Crystal & Symmetry & System & Method & Result \\
\hline
GaAsSe & R-3m & interstitial H & the study of a defect (r2SCAN+rVV10, against HSE06's band edges) & formation energy of the defect with the Fermi level at mid-gap, under growth conditions that favour it 1.37 eV \\
NbNi6Al & P4/mmm & - & DFT-r2SCAN & enthalpy of formation -0.37 eV per atom \\